Simulation summary

When a vanadium-for-W substitution in 3R-S2W (at the defect's most favorable μ limit) is calculated with r2SCAN+rVV10 with HSE06 band edges, the E_f(q = 0, E_F = E_VBM) is 0.20 eV and the E_f(q = -1, E_F = E_VBM) is 0.29 eV.